First-principles data

PBE+D3(BJ) run on hexagonal GaTe [P63/mmc] finished: lattice constant a = 4.072 Å, lattice constant c = 16.69 Å, density = 5.470 g/cm³, mean distance to the nearest neighbour = 2.563 Å, mean spacing of the layers = 8.344 Å [measured: a = 4.06, c = 16.96 Å (GaS type); GaTe (monoclinic, C2/m): density 5.44 g/cm³]
DFT-r2SCAN run on orthorhombic SnSi2Ge3 [Pmn21], B_{Si} defect (site 1 of 2), substituted fraction x = 1/8 finished: lattice constant a = 3.946 Å, lattice constant b = 12.11 Å, lattice constant c = 5.699 Å, mean distance from the doped site to its 4 nearest neighbours = 2.142 Å, change in volume per atom = -3.537 %
PBE+D3(BJ) run on trigonal In3GaSe2S2 [P3m1] finished: lattice constant a = 3.888 Å, lattice constant c = 16.20 Å
DFT-PBE run on trigonal Cd3S2Se [P3m1] finished: lattice constant a = 4.256 Å, lattice constant c = 10.44 Å
DFT-PBEsol run on orthorhombic Ag2O [Cmme], Ni_{Ag} defect (site 1 of 2), +1.6% (110) epitaxial strain, dopant fraction 1/16 finished: lattice constant a = 6.310 Å, lattice constant b = 6.758 Å, lattice constant c = 4.794 Å, mean distance from the doped site to its 2 nearest neighbours = 1.775 Å, change in volume per atom = -2.661 %
DFT-PBE run on tetragonal TlI [I4/mmm], Cd_{Tl} defect, +1% (001) epitaxial strain, dopant fraction 1/16 finished: lattice constant a = 5.089 Å, lattice constant c = 7.062 Å, mean distance from the doped site to its 6 nearest neighbours = 3.454 Å, change in volume per atom = -0.701 %
r2SCAN+D3(BJ) run on montroydite (HgO) [Pnma], Cu substituting for Hg, 1 in 16 finished: lattice constant a = 6.630 Å, lattice constant b = 5.416 Å, lattice constant c = 3.522 Å, mean distance from the doped site to its 2 nearest neighbours = 1.890 Å, change in volume per atom = -2.743 %
DFT-PBEsol run on cubic RbBiO3 [Pm-3m] finished: lattice constant a = 4.260 Å, density = 7.353 g/cm³, mean distance to the nearest neighbour = 2.307 Å, mean distance from Bi to its 6 nearest neighbours = 2.130 Å
DFT-PBE run on ZnAl2Se4 [I-4] finished: lattice constant a = 5.629 Å, lattice constant c = 10.98 Å [measured: a = 5.503, c = 10.9 Å (defect chalcopyrite, 298 K)]
DFT-r2SCAN run on monoclinic Hf3Ti3C2N4 [Cm] finished: lattice constant a = 10.41 Å, lattice constant b = 3.134 Å, lattice constant c = 8.886 Å
DFT-r2SCAN run on rhombohedral MoCoNi3Si7 [R3m], Ge_{Si} defect (site 5 of 7), substituted fraction x = 1/21 finished: lattice constant a = 3.785 Å, lattice constant c = 38.66 Å, mean distance from the doped site to its 4 nearest neighbours = 2.383 Å, change in volume per atom = 0.759 %
DFT-PBEsol run on Ta2Nb2P3N [C2], Si substituting for P (next to 2 Nb and 4 Ta), 16.7% Si finished: lattice constant a = 4.579 Å, lattice constant b = 11.10 Å, lattice constant c = 4.568 Å, mean distance from the doped site to its 6 nearest neighbours = 2.467 Å, change in volume per atom = 0.959 %